SevenNet-l3i5 (machine-learned potential) predicts that Hf<sub>3</sub>Ru<sub>2</sub>Ir intermetallic (P4/mmm) has a stiffness matrix element C44 of 40.96 GPa, a polycrystalline Poisson's ratio ν (Hill average) of 0.438, a longitudinal wave speed c<sub>L</sub> in a polycrystal of 4.110 km/s, an aggregate shear-wave velocity V<sub>S</sub> of 1.368 km/s and a Debye temperature from elastic wave velocities of 179.2 K.
PET-OMAD-S (machine-learned potential) gives Cs2Ca2AsSb (P4mm) a stiffness matrix element C44 of 7.10 GPa, a polycrystalline Poisson's ratio ν (Hill average) of 0.269, a longitudinal wave speed c<sub>L</sub> in a polycrystal of 2.940 km/s, an aggregate shear-wave velocity V<sub>S</sub> of 1.654 km/s and a Debye temperature from elastic wave velocities of 162.0 K.